Compound	Case	Method	Remark	Activation barrier from reactants adsorbed at infinite separation [eV]
c-[CCH(O)CH2CHCHCH]* + O* → c-[CCH(O)CHCHCHCH]* + OH* on Ru(10-11)	-	RPBE//rev-vdW-DF2	a much lower path may exist	1.66
HCOOH* + Cl* → HCOO* + HCl* step on the (110) surface of Mo	-	RPBE//rev-vdW-DF2	-	1.37
the reaction Rh(MeCp)(chd)* + O* → Rh(cyclo[C(CH2)CHCHCHCH])(chd)* + OH* on Rh(211)	chd: 1,3-cyclohexadiene	r²SCAN+rVV10//rev-vdW-DF2	the same calculation in rev-vdW-DF2 missed its lab check; the slab's lower magnetic state isn't used	0.91
IrF2* + H* → IrF* + HF* step on the (111) surface of Ir	-	rev-vdW-DF2	this method missed its lab check	0.29